First-principles data

1. Ccce AuSn4(001) on P-3m1 Sm2O2S(0001): r2SCAN+rVV10 (remark: this method failed a lab check: work of separation) work of separation 0.56 J/m²